compound	symmetry	case	method	remark	result
Ca₈AuBi₅	I-4	-	MACE-MPA-0+D3(BJ) (machine-learned potential)	-	bulk modulus 42 GPa
CaMg₂AsSb	P3m1	neutral antimony-site vacancy (V_Sb), 45-atom simulation cell, with respect to the elemental phases	r2SCAN+rVV10+SOC	doubtful	formation energy 3.53 eV
WTiC2	P31m	(10-10) surface, 14.8 Å film	GGA-PBEsol	-	surface energy 1.89 J/m²
PbGeN₆Br₂	Pm	-	GGA-PBEsol	-	mean distance from Pb to its 5 nearest neighbours 2.726 Å; mean distance from Ge to its 5 nearest neighbours 2.636 Å
CrW5Pt2	P-4m2	-	r²SCAN	doubtful: it includes the strain energy of another functional's geometry	energy of mixing from Cr3Pt and W3Pt in the Pm-3n structure -18.50 meV/atom
YScIrNi	F-43m	(110) slab, slab thickness = 9.2 Å	v2-sregTM	-	work function 3.56 eV
PtV₂Se₆	C2/m	-	PET-OMat-S (machine-learned potential)	doubtful: it includes the strain energy of another functional's geometry	formation energy -0.55 eV per atom
Cu₃In	I4/mmm	(100) slab, slab thickness = 7.6 Å	r²SCAN	-	work function 4.36 eV
Sc₂GaBN₄	P1	-	r²SCAN	doubtful: a reported test of magnetic order or of stability may not show what is said of it	density 3.934 g/cm³; mean distance to the nearest neighbour 1.753 Å
zinc metavanadate	Amm2	(110) slab, slab thickness = 7.4 Å	GGA-PBEsol	-	electron affinity 5.62 eV
BaLa₃Mg₁₀Si₆	I4mm	-	GGA-PBEsol	-	density of states within about 0.4 eV of the Fermi level 0.437 states/eV per atom; energy of mixing from La2Mg5Si3 and Ba2Mg5Si3 in the P4mm structure 22.63 meV/atom
TiPdTe4	P-3m1	Pt substituting for Pd, 1 in 4	rVV10	-	substitution energy -0.29 eV